First-principles data

[RPBE//rev-vdW-DF2] the reaction Rh(acac)(cod)* → Rh(cyclo[CCH2CH2CHCHCH2CH2CH])(acac)* + H* on Rh(211) precovered with 5.6 Al per nm², 1.78 nm² cell, acac: acetylacetonate, cod: 1,5-cyclooctadiene (remark: it may split as it lands): activation barrier relative to the adsorbed reactant = 0.52 eV
[RPBE//rev-vdW-DF2] reaction dmbd* → CH3C(CH)C(CH2)CH3* + H* on Al/Ru-terminated RuAl(110), dmbd: 2,3-dimethylbutadiene: activation barrier relative to the adsorbed reactant = 0.57 eV, apparent activation energy relative to the gas-phase reactant = -0.19 eV
[optB88-vdW//rev-vdW-DF2] SiI2N(CH3)2(a) → SiIN(CH3)2(a) + I(a) on the Si-terminated (110) face of Mo5Si3 (remark: the same calculation in rev-vdW-DF2 missed its lab check): activation barrier relative to the adsorbed reactant = 0.13 eV
[RPBE//rev-vdW-DF2] cleavage of SiHCl3* into SiHCl2* and Cl* on the (111) face of Ni/Si-terminated NiSi predosed with 1.9 acac per square nanometre, 1.54 nm² cell, acac: acetylacetonate (remark: the path may rise further; only an estimate, as no saddle converged; the reactant is unbound in this method, so this means little): activation barrier relative to the adsorbed reactant = 0.92 eV
[r2SCAN+rVV10//rev-vdW-DF2] the reaction H2O* → OH* + H* on Mo(321) precovered with 9.0 CO per nm², 1.11 nm² cell (remark: the same calculation in rev-vdW-DF2 missed its lab check on clean surfaces' barriers; the layer rearranges into a higher form than its reference, and a lower one may exist; the layer has a lower arrangement that the search missed; the search may have missed a lower arrangement of the layer): activation barrier relative to the adsorbed reactant = 1.12 eV
[RPBE//rev-vdW-DF2] reaction Ru(tmm)(CO)3* → Ru(tmm)(CO)2* + CO* on Ru(10-15) precovered with 8.9 NH per nm², 1.69 nm² cell, tmm: trimethylenemethane (remark: the reactant is unbound in this method, so this means little): activation barrier relative to the adsorbed reactant = 0.21 eV
[rev-vdW-DF2] CH3NHCH2CH2N(CH3)CH3(a) → CH3N(CH3)CH2CH2NCH3(a) + H(a) on the Al-terminated (100) face of NiAl (remark: this method missed its lab check): activation barrier relative to the adsorbed reactant = 0.71 eV, apparent activation energy relative to the gas-phase reactant = -1.38 eV
[RPBE//rev-vdW-DF2] cyclo[CCCH2CH2CCH(O)CH2CH2]* → cyclo[CCCH2CH2CH(O)CCH2CH]* + H* on Ir(100): activation barrier relative to the adsorbed reactant = 0.78 eV
[optB88-vdW//rev-vdW-DF2] the reaction cyclo[CH2CH2CH2CH2CH]* → cyclo[CH2CH2CH2CHCH]* + H* on Al/Cu-terminated η2-CuAl(001) (axes b < c < a) (remark: the same calculation in rev-vdW-DF2 missed its lab check): activation barrier relative to the adsorbed reactant = 1.11 eV
[RPBE//rev-vdW-DF2] H transfer to the surface (SiH2I2* → SiHI2* + H*) on the Si-terminated TaSi2(10-12) slab with a preadsorbed Cl layer of 9.2 atoms nm⁻², simulation cell of 1.53 nm² in the surface plane (remark: the surface itself rearranges; the layer rearranges into a lower form than its reference; it may split as it lands; the layer has a lower arrangement that the search missed; counts from the reactant's rearranged layer; the top may be too high, as its layer is in a higher form than the reactant's; may include a further rebuilding of the surface; the layer is metastable; the reactant is unbound in this method, so this means little): activation barrier relative to the adsorbed reactant = 3.06 eV
[r2SCAN+rVV10//rev-vdW-DF2] SiHCl3* ⟶ SiHCl2* + Cl* on a 10.1 nm⁻² F-precovered, Si-terminated RhSi(011) surface (MnP type, b < a < c), simulation cell of 1.58 nm² in the surface plane (remark: the same calculation in rev-vdW-DF2 missed its lab check on clean surfaces' barriers; the surface itself rearranges; the layer rearranges into a lower form than its reference; the layer has a lower arrangement that the search missed; counts from the reactant's rearranged layer; the top may be too high, as its layer is in a higher form than the reactant's; may include a further rebuilding of the surface): activation barrier relative to the adsorbed reactant = 2.00 eV
[r2SCAN+rVV10//rev-vdW-DF2] CH2CC* → CHCC* + H* on Co/Si-terminated CoSi2(110) (remark: the same calculation in rev-vdW-DF2 missed its lab check): activation barrier relative to the adsorbed reactant = 0.66 eV
[optB88-vdW//rev-vdW-DF2] Cl transfer to the surface (SiHCl3* → SiHCl2* + Cl*) on the Si-terminated Mo3Si(110) slab with a preadsorbed I layer of 5.9 atoms nm⁻², simulation cell of 1.35 nm² in the surface plane (remark: the same calculation in rev-vdW-DF2 missed its lab check on clean surfaces' barriers; the layer rearranges into a higher form than its reference, and a lower one may exist; only an estimate, as no saddle converged): activation barrier relative to the adsorbed reactant = 2.07 eV, apparent activation energy relative to the gas-phase reactant = 1.66 eV
[optB88-vdW//rev-vdW-DF2] the reaction SiH2I2* → SiH2I* + I* on Co/Si-terminated CoSi(100) precovered with 4.3 PF3 per nm², 1.17 nm² cell (remark: the same calculation in rev-vdW-DF2 missed its lab check on clean surfaces' barriers; only an estimate, as no saddle converged): activation barrier relative to the adsorbed reactant = 1.41 eV, reverse barrier referenced to the products adsorbed separately = 2.09 eV, apparent activation energy relative to the gas-phase reactant = 0.35 eV
[RPBE//rev-vdW-DF2] WO2Cl2* → WOCl2* + O* on W-precovered, Si-terminated tetragonal WSi2(112) (18.5 W/nm²), simulation cell of 1.24 nm² in the surface plane (remark: the surface itself rearranges; an adsorbed state may be short-lived; it may split as it lands; the barrier may be too high, as the path starts above the reactants' lowest state; the layer is metastable; only an estimate, as no saddle converged; further bonds break past the saddle): activation barrier relative to the adsorbed reactant = 1.26 eV
[r2SCAN+rVV10//rev-vdW-DF2] reaction Hf(N(CH3)2)3* → Hf(N(CH3)2)2* + N(CH3)2* on Si-terminated HfSi(210) (axes b < c < a) (remark: the same calculation in rev-vdW-DF2 missed its lab check; the saddle has no imaginary mode on a rigid slab): activation barrier relative to the adsorbed reactant = 1.57 eV
[rev-vdW-DF2] decomposition of surface-bound CH3NNH to surface-bound CH3NN and hydrogen adatom on Pt(111) (remark: this method missed its lab check): activation barrier relative to the adsorbed reactant = 0.66 eV, apparent activation energy relative to the gas-phase reactant = -1.02 eV
[r2SCAN+rVV10//rev-vdW-DF2] the reaction Ni(CH2CHCH2)(Cp)* → Ni(CH2CHCH2)* + (Cp)* on Si-terminated NiSi2(111) precovered with 7.8 Cl per nm², 1.15 nm² cell (remark: the same calculation in rev-vdW-DF2 missed its lab check on clean surfaces' barriers; the surface itself rearranges; the layer rearranges into a higher form than its reference, and a lower one may exist; DFT didn't follow the whole path): activation barrier relative to the adsorbed reactant = 2.77 eV, apparent activation energy relative to the gas-phase reactant = 2.04 eV
[optB88-vdW//rev-vdW-DF2] SiCl4* → SiCl3* + Cl* step on Ni-terminated δ-Ni2Si(100), indexed with b < a < c, at an O precoverage of 7.6 nm⁻², simulation cell of 1.05 nm² in the surface plane (remark: the same calculation in rev-vdW-DF2 missed its lab check on clean surfaces' barriers; the surface itself rearranges; the layer rearranges into a lower form than its reference; the layer has a lower arrangement that the search missed; counts from the reactant's rearranged layer; may include a further rebuilding of the surface): activation barrier relative to the adsorbed reactant = 0.71 eV
[RPBE//rev-vdW-DF2] CH3* → CH2* + H* step on IrAl(110) with Al/Ir termination and a CH3 precoverage of 7.8 nm⁻², simulation cell of 1.02 nm² in the surface plane: activation barrier relative to the adsorbed reactant = 0.72 eV, reverse barrier referenced to the products adsorbed separately = 0.93 eV, ΔE_TS relative to the clean surface (gas-phase reference for both) = 1.68 eV
[optB88-vdW//rev-vdW-DF2] elementary step CH3CC* → CH2CC* + H* on D0₂₃-type ZrAl3(110) with Al termination (remark: the same calculation in rev-vdW-DF2 missed its lab check): activation barrier relative to the adsorbed reactant = 1.16 eV
[rev-vdW-DF2] the reaction AlH(hfac)* → Al(hfac)* + H* on Al/Cu-terminated θ-CuAl2(101), hfac: hexafluoroacetylacetonate (remark: this method missed its lab check): activation barrier relative to the adsorbed reactant = 0.75 eV
[optB88-vdW//rev-vdW-DF2] SiH2I* ⟶ SiH2* + I* on the Si-terminated ZrSi2(021) surface (c < a < b) (remark: the same calculation in rev-vdW-DF2 missed its lab check; a pose with a barely broken bond is lower): activation barrier relative to the adsorbed reactant = 0.26 eV
[r2SCAN+rVV10//rev-vdW-DF2] Ti(N(CH3)2)4* → Ti(N(CH3)2)3* + N(CH3)2* on Si-terminated C54-TiSi2(111) with 13.2 H nm⁻² preadsorbed, simulation cell of 1.82 nm² in the surface plane (remark: the same calculation in rev-vdW-DF2 missed its lab check on clean surfaces' barriers; the surface itself rearranges; the layer rearranges into a lower form than its reference; the layer has a lower arrangement that the search missed; counts from the reactant's rearranged layer; the top may be too high, as its layer is in a higher form than the reactant's; the search may have missed a lower arrangement of the layer; may include a further rebuilding of the surface): activation barrier relative to the adsorbed reactant = 1.31 eV